DFT results

Ti2Ru4PtAl3 in R3m, +1.5% uniaxial strain along [0001] / PET-OMat-S (machine-learned potential) / energy relative to the unstrained cell: 2.412 meV/atom / uniaxial stress, positive in tension: 3.618 GPa
hexagonal LaCl3 in P6_3/m, no. 176 / revPBE+D3 / lowest optical phonon at the zone centre (negative if imaginary): 82.71 cm⁻¹
KAlMo2O8 in P-3m1, no. 164, biaxial ε∥ = +1.2%, (0001) plane / LDA (remark: doubtful) / electron effective mass: 3.69 electron masses
Ta2O5 in Pmmn, +2.25% biaxial strain in the (001) plane, other dimensions held / GGA-PBEsol / lowest optical phonon at the zone centre (negative if imaginary): -69.43 cm⁻¹
MgAuGa in P-62m, no. 189 / MS2 / calculated band gap: 0.00 eV
CuAu-ordered Ga2PAs / GFN1-xTB (tight binding) / bulk modulus: 63 GPa
TiWC2 in Pmm2, no. 25 / r²SCAN / volume: 10.7 Å³ per atom
MgHgZn2O4 in P3m1, +2.25% shear strain between [0001] and [1-100] / GGA-PBE (remark: doubtful: the gap is so narrow that the bands may be crossed or inverted) / calculated smallest direct gap: 0.050 eV
Ir4GeSi3 in R3 / GGA-PBE (remark: doubtful) / density of states within about 0.2 eV of the Fermi level: 0.099 states/eV per atom
Ni4TiSiO8 in F-43m / MACE-MPA-0 (machine-learned potential) / volume: 10.1 Å³ per atom
PtNi3GeSi3 in Pm / GGA-PBEsol / mean distance from the Pt site to its 10 nearest neighbours: 2.583 Å
YAlGe in Cmcm, no. 63 / TPSS (remark: doubtful: it includes the strain energy of another functional's geometry) / formation energy: -0.73 eV per atom
Hf3ScN4 in Pm-3m, no. 221 / GGA-PBEsol / density of states within about 0.2 eV of the Fermi level: 0.256 states/eV per atom
Mg5S3SeTe in R3m, no. 160 / GGA-PBEsol / formation energy: -1.22 eV per atom
chalcopyrite MgSiN2 in I-42d, no. 122, biaxial ε∥ = -2.4%, (001) plane / CHGNet 0.3.0 (machine-learned potential) / energy relative to the unstrained cell: 6.004 meV/atom / mean in-plane stress, positive in tension: -3.728 GPa
Cd5Se2Te3 in I-4m2 / GGA-PBE / electron effective mass: 0.04 electron masses